Relaxed structures from a DFT study of the In vacancy at the In core of the Lomer edge dislocation in InP (F-43m)

They can include metastable forms and reference structures, such as a clean host or a free molecule. Learned potentials proposed many of the starting structures, and made any amorphous part.

The defect in the dipole's cell (In279P280, charge +3), relaxed in r2SCAN:
559
Lattice="20.6708 -20.9767 -2.0937 20.6722 20.9767 2.0832 0 0 16.707" pbc="T T T"
P 15.182 -11.031 -0.073
In 9.001 -6.829 -0.083
In 13.043 -6.829 -0.083
P 11.022 -5.285 -0.077
In 20.698 -18.76 0
P 22.861 -17.261 0.004
P 18.725 -17.206 -0.005
In 21.248 -12.77 0
In 25.396 -12.811 0.015
In 17.165 -12.603 -0.033
In 13.129 -12.451 -0.032
P 23.341 -11.269 0.005
P 27.548 -11.349 0.011
P 19.263 -11.194 -0.006
P 11.022 -11.09 -0.037
In 17.193 -6.835 0.009
In 21.198 -6.744 0.001
In 25.353 -6.736 0.004
In 29.58 -6.649 0.005
In 33.806 -6.65 0.004
P 6.935 -5.433 0.03
P 15.109 -5.433 0.028
P 19.115 -5.224 0
P 23.227 -5.225 0.001
P 27.409 -5.176 0
P 35.978 -5.176 -0.002
P 31.693 -5.062 0
In 1.565 -0.768 0.009
In 5.721 -0.845 0.023
In 16.322 -0.845 0.021
In 20.479 -0.767 0.005
In 24.685 -0.738 -0.002
In 28.966 -0.652 -0.007
In 34.421 -0.652 -0.009
In 38.702 -0.738 -0.006
In 9.665 -1.204 0.145
In 12.38 -1.204 0.146
In 15.183 -9.659 2.034
P 8.964 -8.265 1.994
P 13.08 -8.265 1.994
P 27.533 9.946 2.012
P 20.225 -20.201 2.091
In 23.121 -15.783 2.093
In 18.988 -15.726 2.075
P 25.292 -14.331 2.106
P 21.107 -14.247 2.088
P 17.1 -14.055 2.053
In 19.293 -9.759 2.089
In 23.364 -9.766 2.094
In 27.547 -9.796 2.098
In 11.022 -9.696 2.052
P 17.261 -8.256 2.088
P 25.447 -8.258 2.093
P 21.309 -8.223 2.089
P 29.619 -8.206 2.094
In 7.038 -4.013 2.116
In 15.006 -4.014 2.114
In 18.917 -3.769 2.093
In 23.023 -3.742 2.091
In 27.264 -3.664 2.088
In 36.123 -3.664 2.086
In 31.693 -3.511 2.087
P 5.241 -2.279 2.103
P 16.803 -2.279 2.1
P 20.887 -2.217 2.094
P 25.047 -2.207 2.087
P 38.34 -2.207 2.084
P 29.364 -2.117 2.083
P 34.023 -2.118 2.082
In 8.516 2.018 2.114
In 13.528 2.018 2.113
In 4.21 2.182 2.101
In 17.834 2.182 2.097
In 22.017 2.217 2.088
In 26.103 2.247 2.08
In 37.284 2.247 2.077
In 29.917 2.75 2.07
In 33.47 2.75 2.07
P 11.022 3.209 2.116
P 6.466 3.601 2.111
P 15.577 3.601 2.109
P 19.854 3.716 2.094
P 23.99 3.771 2.082
P 27.811 4.066 2.07
P 35.576 4.066 2.069
P 31.693 4.463 2.067
In 8.942 8.018 2.111
In 13.102 8.018 2.11
In 17.319 8.165 2.106
In 21.468 8.207 2.088
In 25.55 8.374 2.052
In 29.587 8.526 2.053
P 11.022 9.608 2.106
P 15.167 9.628 2.103
P 19.375 9.707 2.096
P 23.452 9.784 2.081
In 25.523 14.142 2.095
In 17.364 14.24 2.095
In 21.518 14.233 2.089
P 19.489 15.752 2.09
P 23.6 15.753 2.088
In 11.022 -4.047 2.159
P 9.041 -2.558 2.207
P 13.003 -2.559 2.207
In 17.194 -12.636 4.149
In 13.134 -12.454 4.145
P 11.022 -11.1 4.13
P 15.216 -11.076 4.122
In 8.94 -6.939 4.132
In 13.103 -6.939 4.131
In 31.694 5.824 4.148
P 25.615 6.922 4.138
P 29.589 7.138 4.14
P 33.798 7.138 4.139
In 27.533 11.318 4.119
In 20.696 -18.75 4.176
P 22.864 -17.255 4.185
P 18.723 -17.192 4.169
In 21.262 -12.776 4.179
In 25.403 -12.814 4.192
P 27.554 -11.351 4.188
P 23.351 -11.272 4.183
P 19.278 -11.204 4.175
In 17.207 -6.845 4.18
In 21.212 -6.749 4.179
In 25.361 -6.738 4.181
In 29.583 -6.65 4.181
In 33.803 -6.65 4.18
P 11.022 -5.567 4.163
P 15.114 -5.451 4.182
P 6.931 -5.45 4.184
P 19.13 -5.232 4.179
P 23.238 -5.227 4.179
P 27.414 -5.176 4.178
P 35.972 -5.176 4.176
P 31.693 -5.061 4.177
In 9.655 -1.152 4.241
In 12.389 -1.153 4.241
In 1.554 -0.761 4.185
In 5.703 -0.842 4.185
In 16.341 -0.842 4.183
In 20.49 -0.762 4.181
In 24.69 -0.736 4.175
In 28.968 -0.65 4.171
In 34.419 -0.65 4.17
In 38.696 -0.736 4.172
P 7.914 0.636 4.218
P 14.129 0.635 4.217
P 3.747 0.743 4.193
P 18.296 0.743 4.189
P 22.49 0.776 4.179
P 26.7 0.829 4.171
P 36.687 0.829 4.167
P 30.577 1.374 4.161
P 32.81 1.374 4.161
In 11.022 4.82 4.199
In 6.669 5.085 4.213
In 15.376 5.085 4.212
In 19.595 5.194 4.182
In 23.727 5.251 4.162
In 27.697 5.505 4.153
In 35.69 5.505 4.151
P 8.921 6.441 4.202
P 13.123 6.441 4.201
P 17.423 6.645 4.197
P 21.608 6.73 4.176
In 11.022 11.175 4.192
In 15.168 11.181 4.19
In 19.352 11.21 4.184
In 23.423 11.219 4.175
P 17.269 12.719 4.183
P 25.455 12.721 4.174
P 13.096 12.771 4.187
P 21.407 12.754 4.177
In 19.693 17.235 4.181
In 23.799 17.208 4.181
P 21.829 18.759 4.182
P 17.106 -14.06 6.249
In 11.022 -9.721 6.228
In 15.229 -9.715 6.235
P 8.92 -8.353 6.205
P 13.123 -8.353 6.205
In 29.917 2.76 6.245
In 33.47 2.759 6.245
P 27.809 4.074 6.243
P 35.577 4.074 6.242
P 31.693 4.475 6.238
In 25.521 8.341 6.234
In 29.582 8.523 6.229
P 27.499 9.901 6.206
P 20.233 -20.198 6.267
In 23.125 -15.781 6.277
In 18.994 -15.729 6.261
P 25.292 -14.326 6.286
P 21.111 -14.247 6.271
In 19.303 -9.763 6.265
In 23.37 -9.767 6.271
In 27.55 -9.795 6.275
P 17.271 -8.263 6.264
P 25.451 -8.258 6.27
P 21.316 -8.225 6.268
P 29.62 -8.205 6.271
In 11.022 -4.254 6.303
In 7.02 -4.056 6.276
In 15.025 -4.057 6.275
In 18.913 -3.772 6.266
In 23.021 -3.743 6.267
In 27.263 -3.663 6.265
In 36.124 -3.664 6.263
In 31.693 -3.51 6.264
P 9.111 -2.651 6.273
P 12.934 -2.653 6.273
P 5.261 -2.283 6.274
P 16.783 -2.284 6.271
P 20.88 -2.218 6.269
P 25.044 -2.206 6.265
P 38.342 -2.206 6.261
P 29.363 -2.117 6.261
P 34.024 -2.117 6.259
In 8.547 1.994 6.305
In 13.496 1.993 6.305
In 4.215 2.192 6.276
In 17.828 2.192 6.272
In 22.018 2.227 6.264
In 26.102 2.253 6.256
In 37.285 2.253 6.253
P 11.021 3.213 6.302
P 6.491 3.58 6.32
P 15.552 3.58 6.319
P 19.851 3.722 6.275
P 23.991 3.784 6.256
In 8.946 8.017 6.288
In 13.098 8.016 6.287
In 17.312 8.163 6.283
In 21.454 8.201 6.268
P 11.022 9.608 6.283
P 15.162 9.626 6.28
P 19.365 9.704 6.273
P 23.437 9.773 6.261
In 25.509 14.133 6.265
In 17.355 14.238 6.272
In 21.504 14.228 6.268
P 19.478 15.75 6.269
P 23.586 15.745 6.266
In 17.195 -12.638 8.348
In 13.139 -12.469 8.328
P 11.022 -11.129 8.306
P 15.214 -11.082 8.345
In 8.95 -6.982 8.298
In 13.094 -6.982 8.297
In 17.193 -6.842 8.347
In 38.701 -0.734 8.349
In 28.967 -0.647 8.347
In 34.42 -0.647 8.346
P 26.696 0.832 8.347
P 36.691 0.832 8.343
P 30.576 1.378 8.334
P 32.81 1.378 8.334
In 23.721 5.248 8.348
In 27.693 5.503 8.332
In 35.694 5.503 8.33
In 31.694 5.825 8.327
P 25.608 6.916 8.334
P 29.586 7.133 8.318
P 33.801 7.134 8.317
In 27.487 11.262 8.319
P 25.445 12.715 8.35
In 20.702 -18.755 8.358
P 22.87 -17.261 8.364
P 18.728 -17.199 8.351
In 21.258 -12.771 8.36
In 25.398 -12.803 8.368
P 23.344 -11.264 8.363
P 27.552 -11.345 8.366
P 19.273 -11.198 8.358
In 21.204 -6.748 8.355
In 25.357 -6.737 8.358
In 29.582 -6.648 8.358
In 33.805 -6.649 8.357
P 11.022 -5.6 8.406
P 6.954 -5.457 8.366
P 15.091 -5.458 8.365
P 19.12 -5.232 8.354
P 23.231 -5.226 8.356
P 27.411 -5.176 8.355
P 35.975 -5.176 8.353
P 31.693 -5.06 8.353
In 1.557 -0.767 8.362
In 5.681 -0.845 8.362
In 16.363 -0.845 8.359
In 20.487 -0.768 8.358
In 24.686 -0.734 8.352
P 8.033 0.543 8.433
P 14.01 0.542 8.432
P 3.754 0.754 8.372
P 18.29 0.754 8.369
P 22.481 0.778 8.355
In 11.022 4.821 8.393
In 6.67 5.097 8.397
In 15.374 5.096 8.395
In 19.59 5.196 8.366
P 8.924 6.446 8.384
P 13.12 6.445 8.383
P 17.422 6.65 8.377
P 21.604 6.729 8.36
In 11.022 11.177 8.369
In 15.165 11.182 8.367
In 19.346 11.21 8.361
In 23.412 11.215 8.352
P 17.265 12.719 8.361
P 13.095 12.772 8.364
P 21.4 12.752 8.356
In 19.695 17.234 8.356
In 23.803 17.205 8.353
P 21.836 18.759 8.356
In 9.196 -1.659 8.532
In 12.852 -1.662 8.533
P 20.235 -20.205 10.445
In 18.994 -15.734 10.442
P 21.108 -14.248 10.446
P 17.106 -14.069 10.438
In 19.283 -9.751 10.446
In 11.022 -9.744 10.389
In 15.198 -9.685 10.443
P 8.96 -8.321 10.418
P 13.083 -8.32 10.418
P 25.44 -8.254 10.449
P 17.246 -8.246 10.443
P 21.296 -8.216 10.449
P 29.617 -8.203 10.449
In 18.892 -3.774 10.441
In 23.008 -3.742 10.444
In 27.257 -3.663 10.442
In 36.13 -3.664 10.44
In 31.693 -3.511 10.441
P 20.863 -2.222 10.448
P 25.035 -2.208 10.441
P 38.352 -2.208 10.437
P 29.359 -2.118 10.436
P 34.027 -2.118 10.435
In 22.013 2.222 10.446
In 26.101 2.252 10.436
In 37.286 2.253 10.432
In 29.917 2.758 10.422
In 33.47 2.758 10.422
P 23.987 3.778 10.438
P 27.809 4.073 10.423
P 35.578 4.073 10.422
P 31.693 4.473 10.416
In 21.458 8.206 10.448
In 25.52 8.338 10.433
In 29.576 8.508 10.412
P 23.442 9.779 10.445
P 27.5 9.894 10.429
In 25.523 14.136 10.433
In 17.359 14.239 10.448
In 21.512 14.229 10.443
P 23.596 15.745 10.441
P 19.484 15.75 10.446
In 23.123 -15.78 10.451
P 25.288 -14.322 10.453
In 23.355 -9.758 10.451
In 27.544 -9.79 10.453
In 7.019 -4.062 10.468
In 15.025 -4.063 10.466
P 5.282 -2.279 10.456
P 16.762 -2.279 10.453
In 8.555 1.98 10.534
In 13.489 1.979 10.532
In 4.222 2.186 10.473
In 17.821 2.186 10.469
P 11.022 3.21 10.492
P 6.5 3.57 10.479
P 15.543 3.569 10.478
P 19.844 3.716 10.453
In 8.946 8.025 10.467
In 13.099 8.025 10.466
In 17.317 8.174 10.459
P 11.022 9.614 10.461
P 15.164 9.631 10.458
P 19.371 9.712 10.453
P 9.221 -2.862 10.704
P 12.823 -2.864 10.705
In 11.021 -4.68 10.778
In 9.284 -6.754 12.377
In 12.758 -6.752 12.378
In 20.7 -18.757 12.534
P 22.863 -17.259 12.537
P 18.726 -17.203 12.529
In 21.253 -12.771 12.534
In 25.396 -12.805 12.541
In 17.188 -12.634 12.529
In 13.122 -12.463 12.512
P 23.341 -11.266 12.536
P 27.549 -11.345 12.541
P 19.267 -11.198 12.53
P 11.021 -11.097 12.509
P 15.202 -11.081 12.525
In 17.095 -6.839 12.532
In 21.149 -6.736 12.536
In 25.333 -6.733 12.536
In 29.575 -6.648 12.536
In 33.812 -6.648 12.535
P 7.099 -5.47 12.547
P 14.944 -5.47 12.545
P 19.036 -5.229 12.535
P 23.193 -5.227 12.534
P 27.397 -5.177 12.531
P 35.99 -5.177 12.529
P 31.693 -5.063 12.53
In 1.565 -0.765 12.542
In 20.479 -0.765 12.538
In 24.683 -0.736 12.529
In 38.703 -0.736 12.525
In 28.966 -0.65 12.524
In 34.421 -0.65 12.522
P 18.283 0.733 12.548
P 22.48 0.771 12.532
P 26.695 0.828 12.523
P 36.692 0.828 12.52
P 30.576 1.374 12.51
P 32.81 1.374 12.51
In 19.593 5.197 12.54
In 23.721 5.243 12.53
In 27.696 5.501 12.515
In 35.691 5.5 12.514
In 31.694 5.817 12.507
P 17.427 6.654 12.543
P 21.607 6.729 12.535
P 25.609 6.908 12.524
P 29.59 7.13 12.506
P 33.797 7.13 12.505
In 11.022 11.18 12.548
In 15.172 11.186 12.545
In 19.36 11.218 12.541
In 23.433 11.226 12.532
In 27.516 11.291 12.527
P 17.275 12.723 12.54
P 25.469 12.731 12.528
P 13.098 12.774 12.541
P 21.419 12.761 12.537
In 19.707 17.235 12.533
In 23.824 17.203 12.528
P 21.853 18.755 12.536
In 5.715 -0.847 12.555
In 16.328 -0.847 12.552
P 7.966 0.54 12.604
P 14.078 0.54 12.603
P 3.76 0.733 12.552
In 11.022 4.832 12.573
In 6.666 5.102 12.556
In 15.378 5.102 12.554
P 8.921 6.45 12.556
P 13.123 6.45 12.555
In 9.669 -1.286 12.702
In 12.376 -1.287 12.703
In 15.126 -9.594 14.55
P 9.034 -8.166 14.489
P 13.01 -8.166 14.489
P 20.233 -20.208 14.618
In 23.119 -15.781 14.626
In 18.994 -15.735 14.617
P 25.282 -14.319 14.629
P 21.105 -14.248 14.621
P 17.103 -14.072 14.61
In 19.269 -9.75 14.613
In 23.35 -9.762 14.624
In 27.541 -9.793 14.629
In 11.021 -9.691 14.594
P 25.436 -8.256 14.623
P 17.233 -8.24 14.619
P 21.289 -8.22 14.619
P 29.616 -8.206 14.625
In 7.164 -4.062 14.641
In 14.881 -4.062 14.64
In 18.829 -3.765 14.625
In 22.985 -3.74 14.621
In 27.249 -3.664 14.618
In 36.138 -3.664 14.616
In 31.694 -3.513 14.617
P 5.38 -2.305 14.634
P 16.665 -2.305 14.632
P 20.824 -2.231 14.622
P 25.021 -2.212 14.616
P 38.366 -2.212 14.613
P 29.356 -2.121 14.612
P 34.031 -2.121 14.61
In 4.213 2.187 14.639
In 17.831 2.187 14.635
In 22.015 2.22 14.622
In 26.102 2.248 14.612
In 37.285 2.248 14.609
In 29.917 2.752 14.6
In 33.469 2.751 14.6
P 6.473 3.599 14.641
P 15.571 3.599 14.64
P 19.852 3.718 14.626
P 23.989 3.773 14.616
P 27.81 4.066 14.601
P 35.576 4.066 14.6
P 31.693 4.466 14.595
In 8.943 8.024 14.643
In 13.101 8.024 14.642
In 17.32 8.172 14.632
In 21.462 8.206 14.622
In 25.527 8.343 14.614
In 29.593 8.514 14.596
P 11.022 9.612 14.637
P 15.167 9.631 14.633
P 19.375 9.71 14.626
P 23.448 9.779 14.616
P 27.513 9.896 14.609
In 25.62 14.138 14.617
In 17.383 14.243 14.627
In 21.566 14.241 14.624
P 19.522 15.749 14.623
P 23.68 15.747 14.622
P 11.024 -4.18 14.702
In 8.525 2.02 14.662
In 13.519 2.02 14.66
P 11.022 3.215 14.651
P 9.322 -2.775 14.809
P 12.724 -2.774 14.811
In 27.59 11.383 16.635
P 7.942 0.6 16.729
P 14.103 0.601 16.729
P 3.758 0.731 16.717
P 18.286 0.731 16.714
P 22.481 0.768 16.706
P 26.697 0.825 16.699
P 36.69 0.825 16.696
P 30.576 1.371 16.689
P 32.81 1.371 16.689
In 11.022 4.824 16.74
In 6.659 5.107 16.731
In 15.385 5.106 16.729
In 19.596 5.196 16.715
In 23.722 5.242 16.705
In 27.699 5.497 16.689
In 35.688 5.497 16.687
In 31.694 5.811 16.686
P 8.92 6.447 16.73
P 13.124 6.447 16.729
P 17.433 6.658 16.72
P 21.611 6.729 16.709
P 25.611 6.905 16.695
P 29.592 7.126 16.682
P 33.795 7.126 16.681
In 11.022 11.177 16.724
In 15.175 11.184 16.721
In 19.365 11.215 16.714
In 23.447 11.227 16.7
P 17.28 12.72 16.714
P 25.482 12.737 16.704
P 13.099 12.771 16.718
P 21.427 12.757 16.707
In 19.732 17.237 16.711
In 23.888 17.212 16.712
P 21.893 18.745 16.71
